Simulation summary

formula & symmetry & system & method & remark & result & lab value \\
\hline
GaSi$_2$GeC$_3$N & Pm & - & TASK & - & reciprocal of the direction-averaged inverse hole effective mass 0.543 mₑ & - \\
Zn$_4$SnPbTe$_8$ & Amm2 & - & PET-OMAD-S (machine-learned potential) & - & volume 30.8 Å³ per atom & - \\
Ta$_2$CrS$_6$ & C2/m & ultrathin sheet, 2-layer-thick film & HSE06+D3(BJ) & - & workfunction 5.28 eV & - \\
PdIn & Pm-3m & - & DFT (r2SCAN) & - & calculated band-gap energy 0.00 eV & band gap = 0 eV (B2, a metal, no gap) \\
Fe$_8$Co$_2$Si & C2/m & (001) surface plane, 11.9-Å-thick slab & DFT-PBEsol & - & net spin moment 1.94 Bohr magnetons per atom & - \\
rock-salt TiC & Fm-3m & Na substituting for Ti, 1 in 16 & SevenNet-l3i5 (machine-learned potential) & - & substitution energy E$_{sub}$ 7.29 eV & - \\
Ba2LaRuO6 & R-3 & Ta substituting for Ba, 1 in 6 & B3LYP & - & cell spin magnetic moment 6 μB; maximum atom-resolved spin moment 1.596 μB & - \\
Hf2Ni2Zn3 & C2/m & (001) surface, 11.6 Å film & HISS+SOC & - & average DOS within approximately ±0.2 eV of the Fermi level 0.363 states/eV per atom & - \\
CaC$_6$ & P6$_3$/mmc & substitutional boron on the carbon site (B$_\text{C}$), dopant: B, 8.33% & DFT (r2SCAN) & - & cell parameter a 4.383 angstrom; length of lattice vector c 8.897 angstrom; ⟨d⟩ from the doped site to its 3 NNs 1.512 angstrom; change in average atomic volume 1.706 % & - \\
BaVN3 & Cmcm & (100) surface, 8.5 Å film & DFT-PBEsol & - & average DOS within approximately ±0.2 eV of the Fermi level 0.417 states/eV per atom; spin polarization P close to the Fermi level 21.92 % & - \\
CsRbMgSn & Amm2 & substitutional phosphorus on the tin site (P$_\text{Sn}$) (site 1 of 2), 1 out of 8 & DFT-PBEsol & doubtful & substitution energy E$_{sub}$ -0.39 eV & - \\
HfTi$_5$C$_3$N$_3$ & P4mm & neutral nitrogen vacancy (V$_\text{N}$) (site 2 of 3), 48-atom cell, chemical potentials of the pure elements & TM & doubtful: it includes the strain energy of another functional's geometry & energy of formation 2.86 eV & - \\
FeIr$_2$Pt & I$\bar{4}$m2 & (100) surface plane, 7.6-Å-thick slab & HISS & doubtful: it includes the strain energy of another functional's geometry & surface energy γ 2.67 J/m² & - \\
V$_4$InC$_2$Sb & P$\bar{6}$m2 & substitutional mercury on the indium site (Hg$_\text{In}$), 1 out of 4 & r2SCAN+SOC & - & average DOS within approximately ±0.4 eV of the Fermi level 0.744 states/eV per atom & - \\
ScVO$_4$ & Cmcm & - & GAM & - & median optical transition energy E$_{med}$ 5.967 eV & - \\
W$_2$CrPdN & P4/mmm & - & SCAN & - & calculated band-gap energy 0.00 eV & - \\